{"formula": "VMoS3Se", "sg": "Pm, no. 6", "xc": "rVV10", "average volume per atom [Å³ per atom]": 18.9}